The (010) surface of Ta2W4Mo (space group Cm) (11.2 Å film) was studied in r2SCAN meta-GGA, where its surface energy equals 3.28 J/m².
The (1 1 0) facet of Ni3Co4Ru (space group Pmm2) (4.1 Å thick) was studied in HSE06 hybrid DFT (remark: doubtful: it includes the strain energy of another functional's geometry), where its surface energy equals 1.79 J/m².
Within HSE06 hybrid DFT, the (1 0 1) facet of CoFe4Zr5 (space group P4/mmm) (9.2 Å thick) (remark: doubtful: it includes the strain energy of another functional's geometry) is found to have a surface energy of 1.89 J/m².
The (110) surface of NiZnAl4 (space group I41/amd) (10.2 Å film) was studied in HSE06 hybrid DFT (remark: doubtful: it includes the strain energy of another functional's geometry), where its surface energy equals 1.37 J/m².